{"compound": "O-vacancy defect near the interface of an amorphous HfO2 film on amorphous Al2O3", "system": "1.9 Å into the amorphous Al2O3 from interface 2, at a site bonded to 3 Al + 1 Hf", "method": "TASK", "remark": "one site in one model; a metastable level in HSE06; a nearby site is lower; a lower state of another sort isn't counted; not converged with the cell's size; a lower structure may be missing; the same calculation in HSE06 missed its lab check", "(+2/+1) charge transition level above the a-HfO2 VBM [eV]": 4.15}
{"compound": "hydrogen interstitial near the heterointerface of an amorphous HfO2 film on amorphous SiO2", "system": "5.5 Å into the amorphous HfO2 from interface 2, bonded to 1 O at charge +2, bonded to 3 Hf at charge -1", "method": "HSE06", "remark": "one site in one model; one charge is only metastable; the glass itself may hold the carrier; a charge may be bound only by the small cell; this method missed its lab check", "(+2/+1) charge transition level above the a-HfO2 VBM [eV]": -0.22, "CTL (+2/+1) depth below the a-HfO2 CBM [eV]": 5.77, "(+2/+1) charge transition level above the a-SiO2 VBM [eV]": 0.34, "CTL (+2/+1) depth below the a-SiO2 CBM [eV]": 7.13}